Computed values

TiNBr (space group R-3m), (0001) biaxial strain, ε = +1.5% | TASK (remark: doubtful: the differences between the cells may be largely numerical noise or rounding) | conduction-band effective mass: 1.30 m₀
Cd3GeS3Te (space group Amm2), -4.5% biaxial strain in the (001) plane | HSE | conduction-band effective mass: 0.34 m₀
KBaAs (space group F-43m), cell parameters taken from KBaSb | LDA | conduction-band effective mass: 0.20 m₀
trigonal Se, strained +1.5% in shear between [11-20] and [0001] | rev-vdW-DF2 (remark: doubtful: it relaxed to a cell whose proportions differ from the given one's by over 8%) | conduction-band effective mass: 0.10 m₀
C6H12N2PdS4 (space group P-1), (100) biaxial strain, ε = -1% | r2SCAN+rVV10 (remark: doubtful) | conduction-band effective mass: 5.40 m₀
PbNa2GeO4 (space group I222) | GGA-PBEsol | conduction-band effective mass: 0.73 m₀
BaCa3Se4 (space group I4/mmm) | GGA-PBEsol | conduction-band effective mass: 0.40 m₀
C8H10N14O4 (space group P-1), (001)-plane biaxial strain: +2%, cell clamped out of plane | rVV10 (remark: doubtful) | conduction-band effective mass: 4.98 m₀
Ca4BiSe2Cl (space group I4/mmm) | TPSS (remark: doubtful) | conduction-band effective mass: 0.41 m₀
SrTa2O6 (space group P4/mmm), +2% biaxial strain in the (001) plane | rVV10 (remark: doubtful) | conduction-band effective mass: 0.43 m₀
C14H10Br2 (space group P2_1/c), 1 GPa | r2SCAN+D3(BJ) | conduction-band effective mass: 2.63 m₀
CsRbLi2GeO4 (space group P-1) | r²SCAN | conduction-band effective mass: 0.43 m₀